SrZnSeO5 (C2/c) was studied in r²SCAN, where its average electron effective mass equals 0.36 m_0. Within HISS+SOC, Hf2SrPb2O7 (I4/mmm, no. 139) is found to have an average electron effective mass of 0.63 m_0.